DFT results

1. Sn3SiO [Cmcm]: SCAN+rVV10 (remark: doubtful: it includes the strain energy of another functional's geometry) formation energy from the elements -0.04 eV/atom
2. delafossite CoO$_{2}$Pt: DFT-r2SCAN formation energy from the elements -1.10 eV/atom
3. Be$_{2}$S$_{4}$Se$_{3}$Zn$_{5}$ [R3m]: DFT-r2SCAN formation energy from the elements -0.92 eV/atom
4. AuNi$_{3}$Se [Pm$\bar{3}$m]: DFT-PBEsol formation energy from the elements 0.40 eV/atom